{"formula": "Sn2Pt2S3Se5", "sg": "Pm", "case": "sheet, 2 layers", "xc": "rev-vdW-DF2", "remark": "doubtful", "electron affinity [eV]": 4.82}